Computed values

tetragonal MnCoS$_2$ (P$\bar{4}$m2, #115) by r²SCAN (remark: doubtful: it includes the strain energy of another functional's geometry) -> heat of formation -0.46 eV per atom
Mg4ZnGa (P4/mmm), -1.5% uniaxial strain along [100] by GGA-PBEsol -> atomic volume 19.5 Å3/atom